Calculated properties

The (100) surface plane of MnP-type nickel monosilicide (t<sub>film</sub> = 7.6 Å) was studied in DFT-LDA, where its electronic DOS in a window of about ±0.2 eV centered on the Fermi energy equals 0.556 states/eV per atom. The (100) surface plane of D0a Cu<sub>3</sub>Al (t<sub>film</sub> = 8.5 Å) was studied in DFT-LDA, where its electronic DOS in a window of about ±0.2 eV centered on the Fermi energy equals 0.379 states/eV per atom. hexagonal CaCuP in P6<sub>3</sub>/mmc was studied in revPBE+D3(BJ) (remark: doubtful), where its electronic DOS in a window of about ±0.2 eV centered on the Fermi energy equals 0.052 states/eV per atom. Within DFT (PBE), the (100) surface plane of C54-titanium disilicide (t<sub>film</sub> = 6.0 Å) is found to have an electronic DOS in a window of about ±0.2 eV centered on the Fermi energy of 0.704 states/eV per atom. Within r2SCAN meta-GGA, tetragonal TiTaC<sub>2</sub> in P4/mmm is found to have an electronic DOS in a window of about ±0.2 eV centered on the Fermi energy of 0.281 states/eV per atom and an average electron speed at the Fermi level of 7.203 10⁵ m/s. Within DFT (PBEsol), hcp copper in P6<sub>3</sub>/mmc is found to have an electronic DOS in a window of about ±0.2 eV centered on the Fermi energy of 0.323 states/eV per atom. rhombohedral RuNiGe<sub>4</sub> in R-3m was studied in DFT (PBEsol), where its electronic DOS in a window of about ±0.2 eV centered on the Fermi energy equals 0.477 states/eV per atom. Within r2SCAN meta-GGA, a (110) film of LaAu2 (about 8 Å thick) is found to have an electronic DOS in a window of about ±0.2 eV centered on the Fermi energy of 0.713 states/eV per atom.